Calculated properties

With RPBE, we obtain for the AsH3 adsorption complex on clean Co(0001) (molecular adsorption, coverage 1.19 nm⁻²) (remark: at best metastable, as a reacted form is lower in r2SCAN+rVV10) a length of the shortest adsorbate-to-surface As-Co bond of 2.37 Å.